At the B1WC level, LaSF [R3̄m, #166] shows a calculated minimum direct band gap of 4.084 eV. As measured, LaSF (tetragonal, PbFCl type, P4/nmm) has an optical gap of 3.0 eV (diffuse reflectance).

At the CAM-B3LYP+SOC level, PbHg₂ZnTe₄ [R3m, #160] shows a calculated minimum direct band gap of 2.698 eV.